First-principles data

Formula	Space group	Theory	Remark	Fe₃Ni₅–Fe₃Au₅ mixing energy (P2/m endmembers as reference) [meV/atom]
Fe3NiAu4	P2/m	PET-OMat-S (machine-learned potential)	doubtful: the cell and its end members may not have kept one structure	6.791